According to DFT-HSE06, Mg3Sb2 [P-3m1] has a lattice constant a of 4.571 angstrom and a c-axis lattice parameter of 7.220 angstrom. Measurements on it find a = 4.573, c = 7.229 Å (trigonal A-type La2O3 structure, 298 K).

According to HISS, defect chalcopyrite HgGa2Se4 [I-4] (on the r2SCAN+rVV10 structure) has a theoretical min. direct gap of 2.25 eV. Experiment gives it a smallest direct gap of 1.95 eV (thiogallate, 300 K, optical).

According to r2SCAN, corrected for spin-orbit coupling, CsTi3Bi5 [P6/mmm] has a formation energy per atom of -0.36 eV/atom.

At the r2SCAN+D3 level, rock-salt CsF [Fm-3m] shows a theoretical band-gap energy of 6.20 eV. Measurements on it find a band gap of 10.0 eV.